Simulation summary

1. α-quartz silica, C substituting for O complexed with an interstitial K atom, total magnetic moment 2 μB for q = +1 and 1 μB for q = 0, metastable configuration at q = +1: DD-r2SCAN ΔQ (+1/0) 8.82 amu^½ Å, largest shift in atomic position between the relaxed +1 and 0 charge states 1.23 angstrom
2. beta-silicon nitride, Al substituting for Si complexed with O substituting for N, N sublattice position coordinated by 3 Si atoms, mean separation 1.73 Å, total spin magnetization 0 μB (charge state 0), 1 μB (charge state -1): r²SCAN (remark: one charge is never the lowest (negative U)) ΔQ (0/-1) 5.90 amu^½ Å, largest shift in atomic position between the relaxed 0 and -1 charge states 1.06 angstrom
3. aluminum nitride (AlN), interstitial O atom, μ_tot(q = +1) = 1 μB, μ_tot(q = 0) = 0 μB: DD-r2SCAN (remark: the same atoms are lower as another defect) ΔQ (+1/0) 2.72 amu^½ Å, largest shift in atomic position between the relaxed +1 and 0 charge states 0.40 angstrom
4. β-gallium oxide, Hf substituting for Ga complexed with a vacant Ga site, at Ga sites with 4 O neighbors (average 1.84 Å) and 4 O neighbors (average 1.84 Å), spin moment 1 μB in the -1 charge state and 0 μB in the -2 charge state, with the -2 charge state in a metastable structure: HISS (remark: it has rearranged away from the named sites; one charge is never the lowest (negative U)) ΔQ (-1/-2) 2.75 amu^½ Å, largest shift in atomic position between the relaxed -1 and -2 charge states 0.19 angstrom
5. alpha-Al2O3 (R-3c), Au on Al's site, net spin 2 μB at charge 0 and 1 μB at charge -1: r²SCAN ΔQ (0/-1) 2.94 amu^½ Å, largest shift in atomic position between the relaxed 0 and -1 charge states 0.18 angstrom
6. gallium phosphide (GaP), Hf substituting for Ga, μ_tot(q = +1) = 0 μB, μ_tot(q = 0) = 1 μB: HISS ΔQ (+1/0) 1.10 amu^½ Å, largest shift in atomic position between the relaxed +1 and 0 charge states 0.04 angstrom
7. 4H-SiC (P63mc), F on C's site next to a vacancy of C, on the hexagonal site of C and the quasi-cubic site of C, net spin 0 μB at charge +1 and 1 μB at charge 0, in a metastable form at charge 0: r²SCAN (remark: it has rearranged away from the named sites) ΔQ (+1/0) 1.32 amu^½ Å, largest shift in atomic position between the relaxed +1 and 0 charge states 0.14 angstrom
8. hexagonal lanthanum oxide (P-3m1, no. 164), Co substituting for La, μ_tot(q = +3) = 5 μB, μ_tot(q = +2) = 6 μB: r²SCAN (remark: the same atoms are lower as another defect; may be a broken-symmetry spin state; the spin is unsure; one charge would lose its carrier to a band) ΔQ (+3/+2) 4.87 amu^½ Å, largest shift in atomic position between the relaxed +3 and +2 charge states 0.59 angstrom
9. cubic indium oxide, Se substituting for O, μ_tot(q = +5) = 1 μB, μ_tot(q = +4) = 0 μB: HISS (remark: it has rearranged away from the named sites; one charge is never the lowest (negative U); an unsure charge correction) ΔQ (+5/+4) 4.44 amu^½ Å, largest shift in atomic position between the relaxed +5 and +4 charge states 0.30 angstrom
10. monoclinic zirconia (P21/c, no. 14), Sb substituting for Zr, μ_tot(q = +1) = 0 μB, μ_tot(q = 0) = 1 μB: HSE (remark: one charge is never the lowest (negative U)) ΔQ (+1/0) 2.59 amu^½ Å, largest shift in atomic position between the relaxed +1 and 0 charge states 0.30 angstrom
11. gallium nitride (GaN), Fe substituting for Ga complexed with a vacant Ga site, μ_tot(q = -1) = 5 μB, μ_tot(q = -2) = 6 μB: r²SCAN (remark: may be a broken-symmetry spin state; the spin is unsure) ΔQ (-1/-2) 1.07 amu^½ Å, largest shift in atomic position between the relaxed -1 and -2 charge states 0.07 angstrom
12. zinc oxide (ZnO), Au substituting for Zn, μ_tot(q = 0) = 1 μB, μ_tot(q = -1) = 0 μB: HISS ΔQ (0/-1) 4.60 amu^½ Å, largest shift in atomic position between the relaxed 0 and -1 charge states 0.30 angstrom
13. zirconium silicate (ZrSiO4) (I41/amd, no. 141), vacant Zr site, μ_tot(q = -2) = 0 μB, μ_tot(q = -3) = 1 μB: HISS (remark: one charge is never the lowest (negative U)) ΔQ (-2/-3) 6.10 amu^½ Å, largest shift in atomic position between the relaxed -2 and -3 charge states 0.87 angstrom
14. IGZO (InGaZnO4) (P2/m, no. 10), Mg substituting for Zn complexed with a vacant Zn site, no cation disorder, net spin moment per supercell 1 μB in charge state -1 and 0 μB in charge state -2: HSE (remark: one charge is never the lowest (negative U)) ΔQ (-1/-2) 3.81 amu^½ Å, largest shift in atomic position between the relaxed -1 and -2 charge states 0.27 angstrom
15. N on O's site near the interface of Al2O3 on GaN(0001), 1.1 Å into the amorphous Al2O3 from interface 1, the Ga face, (0001), of GaN against Al2O3, at a site bonded to 2 Al + 1 Ga: HSE (remark: one site in one model; the glass itself may hold the carrier; includes a wider rearrangement of the stack; its depth differs with its charge; this method missed its lab check; includes rebonding) ΔQ (+2/0) 9.5 amu^½ Å
16. carbon (C) (Fd-3m, no. 227), S at a substitutional site, μ_tot(q = +1) = 1 μB, μ_tot(q = 0) = 0 μB: HISS ΔQ (+1/0) 1.81 amu^½ Å, largest shift in atomic position between the relaxed +1 and 0 charge states 0.18 angstrom
17. silicon (Si), N at a substitutional site complexed with an interstitial O atom, μ_tot(q = 0) = 1 μB, μ_tot(q = -1) = 0 μB: HSE ΔQ (0/-1) 2.18 amu^½ Å, largest shift in atomic position between the relaxed 0 and -1 charge states 0.29 angstrom
18. O-vacancy defect near the HfO2(100) (orthorhombic)/SiO2 (amorphous) interface, at a depth of 5.7 Å in amorphous SiO2 from interface 1, 2-fold coordinated by Si: HSE (remark: one site in one model; includes a wider rearrangement of the stack; this method missed its lab check; includes rebonding) ΔQ (+2/0) 11.8 amu^½ Å